According to SevenNet-l3i5 (machine-learned potential), Re5FeCo4 in P4/mmm has a second-order elastic constant C11 of 185.6 GPa, a second-order elastic constant C12 of 252.5 GPa, a second-order elastic constant C13 of 235.3 GPa, a second-order elastic constant C33 of 577.1 GPa and a second-order elastic constant C44 of 134.8 GPa.

According to PBEsol, Cr3Ge5Se2Te6 in Cm has a density of 6.439 g/cm³, a mean NN distance of 2.769 Å, a cell parameter a of 7.036 Å, a b of 4.030 Å, a length of lattice vector c of 26.33 Å and a β (conventional cell) of 94.89 °.

At the rVV10 level, Mn6GaGe in P4/mmm (remark: not the ground state) shows a DOS within ~0.2 eV of EF of 1.260 states/eV per atom, a spin polarization near the Fermi level of 42.18 %, a G_VRH of 59.47 GPa, a Young's modulus (Voigt–Reuss–Hill average) of 160.0 GPa, a second-order elastic constant C11 of 213.3 GPa and a second-order elastic constant C12 of 147.1 GPa.

At the r2SCAN level, BaWAs3 in C2/m shows a formation energy per atom of -0.4 eV/atom.